Simulation summary

* hexagonal La2O3 (P-3m1), Y-H pair (Y_La–H_i), charge 0, spin 1/2, about Cs symmetry, nucleus: La with 7 O at 2.35 to 2.74 Å, 4.81 Å from the atom with the most spin, mean of 2 alike: DFT-HSE06 (remark: this charge is never the stable one; the isotropic part lacks core polarization) principal ¹³⁹La hyperfine value (smallest in size) 18.4 MHz, principal ¹³⁹La hyperfine value (middle in size) 18.5 MHz, principal ¹³⁹La hyperfine value (largest in size) 29.2 MHz